| Formula | System | Theory | Remark | log10(net TOF / s⁻¹) at 150 °C, without competing reactions | log10(net TOF / s⁻¹) at 250 °C, without competing reactions | log10(net TOF / s⁻¹) at 350 °C, without competing reactions | log10(net TOF / s⁻¹) at 450 °C, without competing reactions |
|---|---|---|---|---|---|---|---|
| a-SiO₂ slab with 4.1 surface OH per nm² | reaction OH* + HCOOH → O2CH* + H2O, 1.45 nm² periodic slab, gas held at 10 Pa | transition-state theory on ωB97M-V//r²SCAN+rVV10 | r2SCAN+rVV10 missed its lab check on sticking probabilities; a higher saddle may lie on the way; an unconfirmed saddle; one patch of a glass that a learned potential made; other bonds change too; the slab has a lower form; with estimated vibrations | -2.3 | -2.1 | -1.9 | -1.8 |